Calculated properties

| crystal | system | method | mean bond distance from B in the top atomic layer to neighbouring host atoms [Å] | mean B–host bond distance with B in the 2nd atomic layer [Å] | mean B–host bond distance with B in the 3rd atomic layer [Å] | average boron–host bond distance in the fourth atomic layer [Å] | mean B-host bond distance (B in the 6th atomic layer) [Å] |
|---|---|---|---|---|---|---|---|
| bare AlAs(110) | neutral B atom on Al's site, 1.36 nm² surface cell | r²SCAN+rVV10 | 2.07 | 2.16 | 2.17 | 2.17 | 2.17 |